When the gas-phase reaction BiH2(hmds) → BiH + SiMe3(NHSiMe3) (hmds: bis(trimethylsilyl)amido) is calculated with ωB97M(2)//PBE0-D3(BJ) (remark: not checked against measurements; the products need a change of spin), the activation enthalpy at 298 K (one step) is 139.2 kJ/mol.
We ran PW6B95-D3(BJ)//ωB97X-D3(BJ) on the gas-phase protolysis TiBr4 + H2O2 → Ti(OOH)Br3 + HBr (remark: the same calculation in ωB97M-V missed its lab check on activation energies) and found that its activation enthalpy at 298 K (from separated reactants, singlet path) is 18.9 kJ/mol.